{"formula": "LuAg2", "sg": "I4/mmm", "xc": "r2SCAN+rVV10", "net moment [μB per atom]": 0.00}
{"formula": "In24V7PO56", "sg": "Fmm2", "xc": "r2SCAN", "net moment [μB per atom]": 0.00}
{"formula": "Re2La3O9", "sg": "P-1, triclinic", "xc": "r2SCAN+rVV10", "net moment [μB per atom]": 0.00}
{"formula": "NiMg3Y", "sg": "P21/m, monoclinic", "xc": "r2SCAN+rVV10", "net moment [μB per atom]": 0.00}
{"formula": "MgRh3", "sg": "Imm2", "xc": "r2SCAN", "net moment [μB per atom]": 0.00}
{"formula": "GaCdSbTe", "sg": "R3m, rhombohedral", "xc": "r2SCAN", "net moment [μB per atom]": 0.00}
{"formula": "V3MoO20As4", "sg": "P2, monoclinic", "xc": "r2SCAN+rVV10", "net moment [μB per atom]": 0.00}
{"formula": "Bi2Sn3O9", "sg": "P63/m", "xc": "HSE06", "net moment [μB per atom]": 0.00}
{"formula": "Ga4Pd3Y2", "sg": "Cmce, orthorhombic", "xc": "r2SCAN", "net moment [μB per atom]": 0.00}
{"formula": "Ag3Ti", "sg": "Pmmn, orthorhombic", "xc": "r2SCAN", "net moment [μB per atom]": 0.00}
{"formula": "Mo5W7", "sg": "Cmmm, orthorhombic", "xc": "r2SCAN", "net moment [μB per atom]": 0.00}
{"formula": "Ho9NaSi6O26", "sg": "P3, trigonal", "xc": "r2SCAN", "remark": "4f moments left out", "net moment [μB per atom]": 0.00}
{"formula": "Ta3Bi8Y4SbO28", "sg": "P2/m, monoclinic", "xc": "r2SCANh", "net moment [μB per atom]": 0.00}
{"formula": "Ni4Si", "sg": "Cmmm", "xc": "r2SCAN", "remark": "the magnetic order is undecided", "net moment [μB per atom]": 0.19}
{"formula": "Rh4Si5", "sg": "P21/m", "xc": "r2SCAN", "net moment [μB per atom]": 0.00}
{"formula": "Mo9O26", "sg": "P2/c, monoclinic", "xc": "r2SCANh", "net moment [μB per atom]": 0.03}